With HSE06, we obtain for CdY4Se7 in Cm (on the lattice of MgY4Se7) a calculated band gap E$_g$ of 1.46 eV. With SevenNet-l3i5 (machine-learned potential), we obtain for orthorhombic Co$_6$CrMo$_2$Zn$_3$ in Cmmm a ΔE$_f$ of -0.01 eV atom⁻¹. With MGGAC, we obtain for trigonal As$_2$Ba$_2$Sr in P$\bar{3}$m1 ((0001) biaxial strain, ε = +1.5%) a calculated band gap E$_g$ of 0.86 eV. With r²SCAN-L, we obtain for monoclinic Hf$_2$N$_4$Zr in C2/m a volume of 13.3 Å³/atom. Calculations on hexagonal MoNiRu$_2$ in P$\bar{6}$m2 with HSE06 (remark: without LO-TO splitting) yield a highest Γ-point phonon frequency of 240 cm^-1. Calculations on rhombohedral ordered In$_{0.5}$Ga$_{0.5}$N in R$\bar{3}$m (pressurized to 1.5 GPa) with GFN1-xTB (tight binding) yield a volume of 12.4 Å³/atom. With revTPSS, we obtain for RbBrF2 in P63/mmc (+2% biaxial strain in the (0001) plane, other dimensions held) an elastic strain energy of -0.736 meV/atom and a mean in-plane normal stress in the tension-positive convention of 0.520 GPa. Calculations on tetragonal CuGa$_2$Rh$_4$Y in P4/mmm with MS0 (remark: doubtful: it includes the strain energy of another functional's geometry) yield a ΔE$_f$ of -0.62 eV atom⁻¹. Calculations on orthorhombic Al$_2$S$_2$Se in Imm2 with PBEsol yield a ΔE$_f$ of -0.96 eV atom⁻¹. With r²SCAN, we obtain for 15R-carborundum (pressurized to 20 GPa) a low-frequency dielectric constant of 9.6. When SiC (15R, R3m) at ambient pressure is measured, the static permittivity is 9.7 (in the basal plane). Calculations on cubic caesium hexafluoroplatinate(IV) (Cs$_2$PtF$_6$) in Fm$\bar{3}$m with HSE06 yield a volume of 21.4 Å³/atom. Calculations on trigonal Cd$_4$HgSe$_6$Zn in P3m1 with r²SCAN+SOC yield a hole effective mass m$_h$* harmonically averaged over directions of 0.186 m_0. Calculations on double perovskite Ba$_2$CdO$_6$W with PBEsol yield a min. optical phonon freq. at Γ (imag. as negative) of -102.7 cm^-1, an average high-frequency dielectric constant of 4.879, a direction-averaged n(0) of 2.209 and a refractive index difference n$_e$ − n$_o$ of 0.000. Calculations on orthorhombic AlGaSrZn$_2$ in Imm2 with WC yield a ΔE$_f$ of -0.34 eV atom⁻¹. Calculations on cubic In$_2$IrLi in Fm$\bar{3}$m with BEEF-vdW yield a density of states within about 0.2 eV of the Fermi energy of 0.385 states/eV per atom and a ⟨v$_F$⟩ of 8.649 10⁵ m/s. With r²SCAN, we obtain for monoclinic LaS$_4$Tl$_2$Y in P2/m ((001) biaxial strain, ε = +0.8%) a min. optical phonon freq. at Γ (imag. as negative) of 29.91 cm^-1, an average high-frequency dielectric constant of 6.354 and a direction-averaged n(0) of 2.521. With G0W0+BSE, we obtain for trigonal CaO$_3$Sr$_2$ in P$\bar{3}$m1 ((0001) biaxial strain, ε = -1%) a refractive index n at 589 nm with electron-hole interaction of 1.960. Calculations on Ti3VC3N in R3m with PBEsol yield an incompressibility of 291 GPa. With HSE06, we obtain for tetragonal AgSc$_2$Si$_2$ in P4/mbm a volume of 17.8 Å³/atom. With AM05, we obtain for LaPtAuIn in R3m a ΔE$_f$ of -0.74 eV atom⁻¹. With PET-OMat-S (machine-learned potential), we obtain for tetragonal CuInSe$_4$Sn in I$\bar{4}$ a volume of 28.0 Å³/atom. With r²SCAN, we obtain for hexagonal GaGeNa in P6$_3$/mmc a m$_e$* of 0.40 m_0. Calculations on cubic CoNSc$_3$ in Pm$\bar{3}$m with PBEsol yield a ΔE$_f$ of -0.77 eV atom⁻¹. Calculations on hexagonal SSeZr in P6$_3$mc with RPA@r²SCAN yield an E − E(P3m1) of 2.13 meV/atom.